Measurements on AlPO4 (P3121) find a density of 2.57 g/cm³ (printed as specific gravity). We ran r2SCAN meta-GGA on AlPO4 [P-6m2] and found that its density is 2.24 g/cm³, its energy above competing phases is 733 meV/atom and its cohesive energy is 5.18 eV/atom.